Computed values

With HISS, we obtain for AgNCO in P2_1/m, no. 11 a calculated smallest direct gap of 5.336 eV and a hole mass (harmonic mean over directions) of 1.432 m_e.
Calculations on a neutral missing Zn atom (VZn) (site 2 of 3) in Zn3Cd4MgO8 in P3m1, no. 156 (48-atom cell, from the pure elements) with GGA-PBEsol yield a formation energy of 4.99 eV.
Calculations on a neutral O interstitial defect (O_i) in In4PtSr in P2_1/m, no. 11 (24-atom cell, from the pure elements) with SevenNet-l3i5 (machine-learned potential) yield a formation energy of -2.63 eV.
With r²SCAN+D3(BJ)-ATM, we obtain for a Sb-on-Zr substitution (SbZr) in B1 zirconium nitride (1 in 16) a density of states within about 0.4 eV of the Fermi level of 0.301 states/eV per atom.
With PBEsol+DMFT, we obtain for a Ni-on-Sn substitution (NiSn) in chalcopyrite cadmium tin arsenide (1 in 8) a largest lasting moment of a d shell in the paramagnet of 0.036 μB and a largest instantaneous moment of a d shell of 0.651 μB.
Calculations on Rb2FrBr3 in P-3m1, no. 164 with PET-MAD-S 1.6 (machine-learned potential) yield a formation energy of -2.05 eV per atom.
Calculations on a Ga-on-Si substitution (GaSi) (6-fold site) in Au6BaSi8 in R-3, no. 148 (1 in 16) with optB88-vdW (remark: doubtful: it includes the strain energy of another functional's geometry) yield a substitution energy of -0.01 eV.
Calculations on Al5Sc4Ba in P4/mmm, no. 123 with rev-vdW-DF2 yield a calculated band gap of 0.00 eV.
Calculations on RuSr2LiO6 in I4/m, no. 87 with SevenNet-l3i5 (machine-learned potential) yield a lowest optical phonon at the zone centre (negative if imaginary) of 39.88 cm⁻¹.
With HSE, we obtain for a Bi-on-Sn substitution (BiSn) (site 4 of 5) in Sn7Ge2Si7 in P2, no. 3 (1 in 14) a substitution energy of 1.24 eV.
With r²SCAN+rVV10, we obtain for the (0 0 1) facet of scheelite-type strontium chromate (9.2 Å film) an ionization energy of 7.30 eV.
Calculations on a neutral Al-on-Zn antisite (AlZn) in AlZn3Ag3 in P6_3/m, no. 176 (28-atom cell) with HSE yield a density of states within about 0.4 eV of the Fermi level of 0.215 states/eV per atom.
With HSE, we obtain for P substituting for Te in Cu2ZnSnSe3Te in Cm (1 in 4) a substitution energy of 1.12 eV.
With PET-OMAD-S (machine-learned potential), we obtain for the (1 0 0) facet of PdYAs in Pnma, no. 62 (6.9 Å film) a surface energy of 1.25 J/m².
Calculations on AuRh3La2Sb4 in C222, no. 21 with r²SCAN yield a density of states within about 0.4 eV of the Fermi level of 0.460 states/eV per atom.
Calculations on a neutral Co-on-Al antisite (CoAl) in AlCo2Zr2 in P4/mbm, no. 127 (30-atom cell) with r²SCAN+rVV10 yield a density of states within about 0.4 eV of the Fermi level of 0.721 states/eV per atom, a spin polarisation near the Fermi level of -10.65 %, a net spin moment of the cell of 9.456 μB and a largest spin moment on one atom of 1.627 μB.